Calculated properties

r2SCAN+U run on LaCrSbO6 (Cc, monoclinic) finished: rms displacement of Sb along the a axis at 298 K = 0.062 Å, root mean square displacement (RMSD) of Sb along the crystallographic b axis at 298 K = 0.063 Å, root mean square atomic displacement (Sb, ∥ c, 298 K) = 0.074 Å, rms displacement of O along the a axis at 298 K = 0.088 Å, root mean square displacement (RMSD) of O along the crystallographic b axis at 298 K = 0.089 Å, root mean square atomic displacement (O, ∥ c, 298 K) = 0.091 Å